W3Mo13 (Amm2)
functional: r²SCAN
tungsten 5d occupation number per atom: 4.8
DOS-weighted average of E − EF over occupied W 5d states: -3.10 eV
molybdenum 4d occupation number per atom: 5.2
DOS-weighted average of E − EF over occupied Mo 4d states: -3.00 eV

Mg₅Y₆Ge (Cmmm)
functional: r²SCAN
mean Bader effective charge QB of Y: 1.08 e
mean Bader effective charge QB of Mg: -0.82 e
mean Bader effective charge QB of Ge: -2.41 e

InNi₂U (Fm-3m)
functional: r²SCAN
real part of the relative permittivity at 633 nm: -0.26
imaginary permittivity ε″ at 633 nm: 17

AlPd₈Mn₂ (C2/m)
functional: r²SCAN
ρ × λ (worst axis): 25.0 ×10⁻¹⁶ Ω m²

La3SbPO (P21/m)
functional: r²SCAN+rVV10
real part of the relative permittivity at 633 nm: 7.7
imaginary permittivity ε″ at 633 nm: 5.5

PdRuZr₄ (Cmmm)
functional: r²SCAN
electric field gradient (EFG) Vzz at ruthenium nuclei: -5.34 ×10²¹ V/m²
Ru-site field-gradient asymmetry parameter: 0.06
Ru NQCC (absolute value): 59.4 MHz
max. NQR freq. (Ru): 17.8 MHz
electric field gradient (EFG) Vzz at palladium nuclei: -2.62 ×10²¹ V/m²
Pd-site field-gradient asymmetry parameter: 0.02

Mg2In2SeS4 (P-3m1)
functional: r²SCAN+rVV10
formation energy relative to the convex hull: 55 meV atom⁻¹
E_coh per atom: 3.78 eV/atom
crystallographic density Dx: 3.91 g/cc

PtY₂CaO₆ (P2₁/c)
functional: r²SCAN
elastic modulus c46: 3.1 GPa

CsLiP2O6 (Fdd2)
functional: r²SCAN
NN P–O separation: 1.48 Å
NN Li–O separation: 1.89 Å
NN Cs–O separation: 2.97 Å

Li2BeGeO4 (I-4)
functional: r²SCAN+SOC
SOC-corrected r2SCAN band gap: 5.39 eV

Ac₂N₂Te (C2/c)
functional: r²SCAN shifted to the HSE06 gap
refractive index n (λ → ∞): 2.77
optical dielectric constant: 7.66
n at 589 nm: 3.05
Δn (long-wavelength limit): 0.045
birefringence (λ = 589 nm): 0.133
direct-transition absorption onset at α = 1 × 10⁴ cm⁻¹: 1.77 eV

Nd₃Si₂S₈Br (C2/c)
functional: r²SCAN
electric field gradient (EFG) Vzz at silicon nuclei: -0.88 ×10²¹ V/m²
Si-site field-gradient asymmetry parameter: 0.17
electric field gradient (EFG) Vzz at bromine nuclei: -14.3 ×10²¹ V/m²
Br-site field-gradient asymmetry parameter: 0.14
Br NQCC (absolute value): 106 MHz
max. NQR freq. (Br): 53.4 MHz